HfFe₄Zn [F4̄3m]; DFT (r2SCAN); NN Fe–Fe separation: 2.42 angstrom; closest Fe–Zn contact distance: 2.85 angstrom; closest Hf–Fe contact distance: 2.85 angstrom
Nb3Ru4Sn [Pmma]; DFT (r2SCAN); closest Nb–Ru contact distance: 2.69 angstrom; closest Ru–Sn contact distance: 2.75 angstrom
YScMg4 [Immm]; DFT (r2SCAN); NN Mg–Mg separation: 2.97 angstrom; closest Y–Sc contact distance: 3.26 angstrom
GeAsTe₃ [P2₁/m]; r²SCAN+rVV10; closest As–Te contact distance: 2.69 angstrom; closest Ge–Te contact distance: 2.79 angstrom
La₄Ru₂In₅ [P2/m]; DFT (r2SCAN); closest La–Ru contact distance: 2.77 angstrom; closest Ru–In contact distance: 2.89 angstrom; NN In–In separation: 2.99 angstrom
Zn₂Ta₂O₇ [C2/c]; DFT (r2SCAN); closest Ta–O contact distance: 1.81 angstrom; closest Zn–O contact distance: 1.91 angstrom
Li₃Au [Fm3̄m]; DFT (r2SCAN); closest Li–Au contact distance: 2.71 angstrom; NN Li–Li separation: 2.71 angstrom
Sc₅Ga₄ [C2/m]; DFT (r2SCAN); NN Ga–Ga separation: 2.53 angstrom; closest Sc–Ga contact distance: 2.75 angstrom
Y₂AgAuO₄ [P6̄m2]; DFT (r2SCAN); closest Au–O contact distance: 2.02 angstrom; closest Ag–O contact distance: 2.06 angstrom; closest Y–O contact distance: 2.27 angstrom
La₂Ni₄Sn₃Sb [P4̄m2]; DFT (r2SCAN); closest Ni–Sb contact distance: 2.56 angstrom; closest Ni–Sn contact distance: 2.56 angstrom; closest La–Ni contact distance: 3.30 angstrom
yellow HgI₂ [Cmc2₁]; r²SCAN+rVV10; closest Hg–I contact distance: 2.66 angstrom
Gd₄Sb₃ [I4̄3d]; r²SCAN+rVV10; closest Gd–Sb contact distance: 3.11 angstrom